First-principles data

When Co substituting for Mn in La2MnPt4Si3 [P-4m2] (1 in 4) is calculated with DFT (PBEsol) (remark: not the ground state), the substitution energy is 0.0 eV.

When Bi incorporated on the Te sublattice (Bi_Te) (site 5 of 10) in Ta4Te10W [Cm] (substituted fraction x = 1/30) is calculated with optB88-vdW (remark: doubtful: it includes the strain energy of another functional's geometry), the substitution energy is 1.6 eV.